{"formula": "a 4-atom Nb cluster on bare monoclinic HfO2(-111)", "case": "unreacted with the surface", "xc": "HSE06+D3(BJ)//r2SCAN+rVV10", "remark": "the same calculation in r2SCAN+rVV10 missed its lab check", "E(heaped or upright) − E(flat-lying) [eV]": 0.38}
{"formula": "ZnO in the flat-layer P6_3/mmc-type hexagonal structure (planarity imposed), cation sites 12.5% occupied by Ga and 6.25% vacant for charge neutrality", "case": "unstressed, disorder represented by a single Zn39Ga6O48 quasirandom cell", "xc": "r2SCAN+rVV10", "effective number of nearest neighbors of Zn": 4.3, "mean interatomic distance from Zn to its bonded neighbors [Å]": 2.013, "effective number of nearest neighbors of Ga": 4.4, "mean interatomic distance from Ga to its bonded neighbors [Å]": 1.907, "effective number of nearest neighbors of O": 4.1, "mean interatomic distance from O to its bonded neighbors [Å]": 1.995}
{"formula": "cubic In2O3", "case": "oxygen-molybdenum pair (O_i–Mo_In), 0 charge state, spin-1/2, at the In site with 6 O neighbors at an average distance of 2.19 Å, near-C1 symmetry", "xc": "DD-PBE0 on HSE06 geometries", "net spin magnetization summed over all In sites [electrons]": 0.04, "net spin magnetization summed over all Mo sites [electrons]": 0.83, "net spin magnetization summed over all O sites [electrons]": 0.13}
{"formula": "amorphous In-Ga-Zn oxide (In:Ga:Zn = 1:3:6)", "case": "O atom (bonded to 2 Ga and 2 Zn; 3.16 Å from the defect) at an O vacancy holding one H (charge +1; as H on metal; the missing O was bonded to 1 In, 1 Ga and 2 Zn; nearest metals Zn at 1.9 Å, Zn at 2.0 Å, Ga at 2.4 Å, In at 2.4 Å and Zn at 2.9 Å)", "xc": "r2SCAN meta-GGA", "remark": "not checked against measurements; a learned potential made the glass; without the cell's charged background, about 0.2 eV higher per unit of positive charge; with the core hole its sign may differ", "O 1s BE shift (initial state only) vs. mean O BE of the defect-free film [eV]": 0.54, "O 1s BE shift (initial state only, same atom, defective minus pristine) [eV]": 0.05}
{"formula": "(101) surface of α-cristobalite SiO2 with 4.9 Q³ silanols/nm²", "case": "band of the bend of OH bonded to Si (mixed with the bend of OH bonded to Ge; the highest in wavenumber of 3 such; one mode per cell) at the reacting site before the step Ge-O-H* + Hf(NMe2)4 → Ge-O-Hf(NMe2)3* + HNMe2 (earlier: GeCl4 binds at O-H and loses Cl as HCl, then H2O replaces the grafted group's Cl with OH, releasing HCl (three times)), 1.6 nm² supercell", "xc": "r2SCAN+rVV10", "remark": "such values missed their lab check in r2SCAN+rVV10", "ν̃_harm [cm⁻¹]": 1053, "ν̃_harm with H replaced by ²H [cm⁻¹]": 794}
{"formula": "corundum (Al2O3)", "case": "vacancy-gallium pair (V_O–Ga_Al), charge -1, spin 1/2, about C1 symmetry, nucleus: O with 3 Al at 1.75 to 1.85 Å, 2.56 Å from the atom with the most spin", "xc": "HSE06 hybrid DFT", "isotropic ¹⁷O hyperfine constant A_iso [MHz]": -99.6, "anisotropic ¹⁷O hyperfine coupling constant b (A∥ = a + 2b) [MHz]": -11.3, "CQ(¹⁷O) [MHz]": 3.10, "EFG asymmetry (Vxx − Vyy)/Vzz": 0.36, "site spin magnetisation (Voronoi-cell integration) [electrons]": 0.081, "s contribution to the site's PAW-sphere spin magnetisation [electrons]": 0.011}
{"formula": "gas-phase reaction AlMeCl2(NH3) → AlMeCl2 + NH3", "xc": "a collision-limit estimate on ωB97M(2)//PBE0-D3(BJ)", "remark": "not checked against measurements", "log10(k∞,max/s⁻¹) at 200 °C": 3.1, "log10(k∞,max/s⁻¹) at 300 °C": 5.6, "log10(k∞,max/s⁻¹) at 400 °C": 7.4}
{"formula": "a-InGaZnO (In:Ga:Zn = 1:2:1)", "case": "O atom (neighbours Ga at 1.85 Å (which has 4 O), Ga at 1.86 Å (4 O), Zn at 2.03 Å (4 O); 3.43 Å from the defect) at an O vacancy (charge 0; the missing O was bonded to 1 In, 1 Ga and 1 Zn; nearest metals In at 1.3 Å, Ga at 1.7 Å, Zn at 3.2 Å, In at 3.4 Å and Zn at 3.5 Å), spectrum broadened by 1 eV, photon energies calibrated using the experimental ZnO peak", "xc": "r2SCAN with half a core hole", "remark": "not checked against measurements; a learned potential made the glass; includes a lasting rearrangement of the glass", "O K-edge XAS peak cross-section (1st of 2 peaks) [Mb]": 1.15, "O K-edge XANES peak height (absolute cross section, 2nd of 2 peaks) [Mb]": 1.04}
{"formula": "an intermediate of the gas-phase ligand exchange WHF5 + AlH3 → WH2F4 + AlH2F", "case": "singlet, with both the old and the new bonds", "xc": "PBE0-D3(BJ)//ωB97X-D3(BJ)", "remark": "not checked against measurements", "relative enthalpy at 298 K (vs. separated reactants) [kJ mol⁻¹]": -172.5}
{"formula": "diamond-cubic Ge", "sg": "Fd-3m", "case": "sulfur-indium pair (S_Ge–In_Ge), at the measured lattice, charge 0, spin 1/2, about C3v symmetry, nucleus: Ge with 4 Ge at 2.45 to 2.46 Å, 9.8 Å from the atom with the most spin, mean of 3 alike", "xc": "HSE06 hybrid DFT", "remark": "the cell is far too small for this state; sensitive to the k-mesh; rough, as it's sensitive to the k-mesh; the isotropic part lacks core polarization", "⁷³Ge isotropic HF parameter a [MHz]": -6.21, "b(⁷³Ge) (hyperfine tensor with A∥ = a + 2b) [MHz]": -0.09}
{"formula": "a-InGaZnO (In:Ga:Zn = 2:1:2)", "case": "Zn atom (bonded to 4 O; 3.66 Å from the defect) at an O vacancy holding one H (charge -1; as H on metal; the missing O was bonded to 3 In and 1 Zn; nearest metals In at 1.8 Å, In at 2.2 Å, Zn at 2.2 Å, In at 2.3 Å and Zn at 3.7 Å)", "xc": "r2SCAN meta-GGA", "remark": "not checked against measurements; a learned potential made the glass; it may ionize in a larger cell; metals trap two of the electrons, and in HSE06 such forms are almost never as stable as charge +1; without the cell's charged background, about 0.2 eV higher per unit of positive charge; with the core hole its sign may differ", "Zn 1s BE shift (initial state only) vs. mean Zn BE of the defect-free film [eV]": 0.08, "Zn 1s BE shift (initial state only, same atom, defective minus pristine) [eV]": 0.04}
{"formula": "Ni(dmap)2 adsorbed on Ni/Si-terminated NiSi(111) precovered with 3.9 I per nm²", "case": "1.54 nm² cell, dmap: 1-dimethylamino-2-propoxide", "xc": "rev-vdW-DF2", "shortest Ni–Si bond length between adsorbate and surface [Å]": 2.16, "shortest bond from adsorbate Ni to surface Ni [Å]": 2.67, "shortest O–Si bond length between adsorbate and surface [Å]": 1.66, "r_max(C–C), adsorbate-internal bonds [Å]": 1.54, "d_Ni–O of the adsorbed species [Å]": 2.19, "largest C-O bond length inside the adsorbate [Å]": 1.47}
{"formula": "monoclinic (P21/c) HfO2 with Al on 6.25% of the cation sites and W on 3.12% of the cation sites", "case": "stress-free, one quasi-random Hf29Al2WO64 cell", "xc": "r2SCAN meta-GGA", "remark": "not checked against measurements", "short lattice constant of the pseudocubic cell [Å]": 5.091, "bpc (apc ≤ bpc ≤ cpc) [Å]": 5.127, "largest pseudocubic lattice parameter [Å]": 5.309}
{"formula": "2H-AlN", "case": "phosphorus-on-aluminum substitution, total spin moment of 0 μB in the +2 charge state and 1 μB in the +1 charge state", "xc": "r2SCAN meta-GGA", "remark": "one charge is never the lowest (negative U); such energies were too low in their lab check", "E_opt (vertical), electron photoionization to the conduction band from charge +1 [eV]": 2.78, "vertical emission energy for radiative hole capture at charge state +1 [eV]": 2.12}
{"formula": "monoclinic ZrO2", "sg": "P21/c", "case": "technetium-on-zirconium substitution, total magnetic moment 2 μB for q = -3 and 1 μB for q = -4, metastable configuration at q = -4", "xc": "HISS", "remark": "one charge is never the lowest (negative U); the spin is unsure; a lower electronic state was found; one charge would lose its carrier to a band; such barriers missed their lab check, and real ones can be far lower", "classical electron-capture energy barrier from the crossing of the configuration-coordinate curves, initial charge -3 [eV]": 0.39, "ΔEb for e⁻ capture (Marcus), initial charge state -3 [eV]": 0.34}
{"formula": "*SiH2Cl2 → *SiH2Cl + *Cl on the Co/Si-terminated CoSi2(110) facet", "xc": "harmonic transition-state theory on RPBE//rev-vdW-DF2", "remark": "it probably has a faster way to split; the reactant is unbound in this method, so this means little", "lg(k_fwd/s⁻¹) at 200 °C": 4.4, "lg(k_fwd/s⁻¹) at 300 °C": 5.7, "lg(k_fwd/s⁻¹) at 400 °C": 6.7}
{"formula": "TaC", "sg": "Fm-3m", "case": "vacancy-assisted scandium migration, Ta-site substitutional–vacancy pair, vacancy also on the Ta site", "xc": "RPBE on r2SCAN geometries", "remark": "the same calculation in r2SCAN missed its lab check; a saddle isn't fully relaxed", "diffusion activation energy at constant vacancy concentration [eV]": 5.53}
{"formula": "Mo at the Σ11 (113)[1-10] symmetric tilt grain boundary in fcc Rh", "case": "substituting for Rh, 1.19 solute atoms per nm²", "xc": "PBEsol + Landauer transport", "remark": "the same calculation in r2SCAN missed its lab check on pure metals' clean boundaries; the solute hardly binds there; the solute's site lies off the boundary plane; may not be converged", "excess specific resistance relative to the clean boundary [fΩ m²]": 0.039, "areal resistance [fΩ m²]": 0.240, "average reflection probability R [%]": 36.0, "Landauer conductance per unit area [×10¹⁵ S/m²]": 1.502}
{"formula": "zinc-blende GaP", "sg": "F-43m", "case": "iridium-on-gallium substitution, total spin moment of 1 μB in the +1 charge state and 0 μB in the 0 charge state", "xc": "HISS", "remark": "the spin is unsure; a lower electronic state was found; such barriers missed their lab check, and real ones can be far lower", "Marcus barrier for hole capture in charge state 0 [eV]": 0.21}
{"formula": "4H-SiC", "case": "silicon-chlorine pair (Si_C–Cl_C), 4H polytype, charge +2, spin 1/2, on the hexagonal site of C and the quasi-cubic site of C, about Cs symmetry, nucleus: Si with 4 Si at 2.13 to 2.17 Å, part of the defect, 3.41 Å from the atom with the most spin", "xc": "r2SCAN on HSE06 geometries", "remark": "the isotropic part lacks core polarization", "isotropic hyperfine interaction with the ²⁹Si nucleus [MHz]": 1.18, "²⁹Si anisotropic HFCC A_aniso (A∥ = A_iso + 2A_aniso) [MHz]": -0.15}
{"formula": "interstitial H near the interfaces of the ZrO2/SiO2/Si(001) structure", "case": "1.0 Å into the amorphous ZrO2 from interface 3, the second interface of SiO2 with ZrO2, bonded to 1 O at charge +1, bonded to 2 Zr at charge -1, Fermi level at the VBM of Si, against H2 molecules", "xc": "HISS", "remark": "one site in one model; not checked against measurements", "formation energy of the defect with charge q = +1 [eV]": -0.30}
{"formula": "gaseous NbF4(OiPr)", "case": "name: tetrafluoro(isopropoxo)niobium", "xc": "ωB97X-D3(BJ)", "shortest center-to-ligand Nb-F distance [Å]": 1.861, "maximum centre-to-ligand Nb–F distance [Å]": 1.887, "internuclear separation R(Nb–O) [Å]": 1.812, "minimum F-Nb-F angle [°]": 86, "max. bond angle F-Nb-F [°]": 164, "smallest ∠(F–Nb–O) [°]": 96}
{"formula": "initially clean Cu(110) with 11.2 S atoms added per nm²", "case": "recoil ejection of S from the surface, outermost S atom with 4 S-Cu bonds to the surface, 6.542 eV recoil along the outward surface normal, 0.72 nm² cell, 0 K, single trajectory", "xc": "r2SCAN molecular dynamics", "height gained by the sulfur atom after 104.25 fs [Å]": 3.53}
{"formula": "a-InGaZnO (In:Ga:Zn = 1:4:1)", "case": "O atom (bonded to 3 Ga; 2.48 Å from the defect) at interstitial H (charge -1; as H on metal; nearest metals Ga at 1.7 Å, Ga at 1.8 Å, Ga at 2.6 Å, Zn at 2.7 Å and In at 3.1 Å)", "xc": "LAK on r2SCAN geometries", "remark": "such values missed their lab check; a learned potential made the glass; usually not the lowest form at this charge", "C_Q(¹⁷O) [MHz]": 5.38}
{"formula": "c-BN", "case": "boron vacancy, total spin moment of 2 μB in the -1 charge state and 1 μB in the -2 charge state", "xc": "HSE06 hybrid DFT", "configuration coordinate displacement ΔQ for the -1/-2 transition [amu^½ Å]": 0.53, "maximum atomic displacement between charge states -1 and -2 [Å]": 0.05}
{"formula": "Ni substituting for W at the Σ9 (114)[1-10] symmetric tilt grain boundary in bcc W", "case": "34-site bicrystal, 4.5 Å wide at its narrowest, GBs every 13 Å, one Ni atom per 0.21 nm² of GB, strained along the GB normal at 0 K with lateral lattice constants fixed, ε = 0 at the pristine bicrystal length, positive = tensile", "xc": "GGA-PBEsol", "remark": "not fully relaxed", "tensile stress at 15% strain [GPa]": 18.7}
{"formula": "gaseous ScCl2(NMe2)⁺", "case": "doublet, cation of: dichloro(dimethylamido)scandium", "xc": "ωB97X-D3(BJ)", "Hirshfeld charge of the scandium atom [e]": 0.85, "Hirshfeld charge q(Cl) per atom [e]": -0.15, "Hirshfeld charge on the NMe2 ligand [e]": 0.44, "Hirshfeld spin density on Sc": 0.05, "Hirshfeld spin population ρ_spin of each Cl": 0.00, "Hirshfeld ρ_spin(NMe₂)": 0.95}
{"formula": "the reactant complex of the gas-phase ligand exchange AlH(CH3)Cl + AlH3 → AlH2Cl + AlH2(CH3)", "case": "singlet", "xc": "ωB97X-D3(BJ)", "ΔS(298 K, 1 bar) relative to separated reactants [J/(mol K)]": -152.7, "Al-Al bond length, additional bond between the reaction partners [Å]": 2.58, "bond order from Mayer analysis of the extra Al···Al contact between the two reacting species": 0.37, "length of the additional H-Al bond between the two reactants [Å]": 1.73, "Mayer bond order (MBO) of the additional H–Al bond linking the reactants": 0.47, "Σq_Hirshfeld (atoms of reactant 1) [e]": 0.00}
{"formula": "MoOF4* dissociation to MoF4* + O* on F/Mo(110) with 10.7 F atoms/nm²", "case": "1.12 nm² surface supercell", "xc": "r2SCAN+rVV10//rev-vdW-DF2", "remark": "the same calculation in rev-vdW-DF2 missed its lab check on clean surfaces' barriers; the layer has a lower arrangement that the search missed; the layer rearranges into a higher form than its reference, and a lower one may exist; the barrier may be far too high, as the top wasn't joined to the reactant; no saddle, as the path falls straight to the products", "barrier along the proposed path, relative to the gas-phase reactant [eV]": -2.72}
{"formula": "a-Al2O3 on a-SiO2", "case": "O atom (bonded to 1 Si at 1.68 Å and 2 Al at 1.89 to 1.91 Å; 2.6 Å from the defect's centre; 0.2 Å into the amorphous SiO2 from the interface) at an O vacancy with added H (charge +1; 1.1 Å into the amorphous Al2O3 from the interface) in a stack", "xc": "HSE06 ΔSCF", "remark": "atoms' shifts narrowly missed their lab check; one small model of the interface", "ΔBE (O 1s, same atom, with defect minus without) [eV]": 1.02}
{"formula": "the reaction cyclo[CCHCHCHCH]* → CHCHCHCHC* on Al/Cu-terminated η2-CuAl(001) (axes b < c < a)", "xc": "RPBE//rev-vdW-DF2", "remark": "not checked against measurements", "reaction energy relative to isolated adsorbed species, without coadsorbate interactions [eV]": 0.93}
{"formula": "zinc-blende InSb", "sg": "F-43m", "case": "interstitial Ag", "xc": "HSE06 hybrid DFT", "remark": "a lower state may be missing; this method missed its lab check", "highest stable defect charge state [e]": 1, "minimum stable charge state [e]": 0.00}